* Au6Rb2SiSn (space group R3m): SevenNet-0 (machine-learned potential) (remark: doubtful: the cell and its end members may not have kept one structure) energy of mixing from RbAu3Si and RbAu3Sn in the R3m structure -22.64 meV/atom
* SnTaTi2 (space group P42/mmc), V_Sn (q = 0) defect, simulation box of 32 atoms: r2SCAN meta-GGA density of states within about 0.4 eV of the Fermi level 1.357 states/eV per atom
* AcLa7 (space group Fm-3m): DFT (PBEsol) energy of formation 0.00 eV per atom
* (101)-oriented BiF4Li surface (space group I41/a), film thickness 9.6 Å: DFT-LDA (remark: doubtful: it includes the strain energy of another functional's geometry) surface energy 1.03 J/m²
* (100)-oriented AlCaGa3 surface (space group I4mm), film thickness 6.5 Å: PET-OMat-S (machine-learned potential) surface energy 0.64 J/m²
* Bi2CaZn2 (space group P-3m1): DFT-LDA density of states within about 0.2 eV of the Fermi level 0.079 states/eV per atom
* (11-20)-oriented InPSZn surface (space group R3m), film thickness 4.0 Å: HISS calculated smallest direct gap 3.450 eV
* Pt8Al, (100) film, about 8 Å thick ({110} on the underlying cubic axes), with Pd for the outermost Pt: HSE06 hybrid DFT density of states within about 0.2 eV of the Fermi level 0.862 states/eV per atom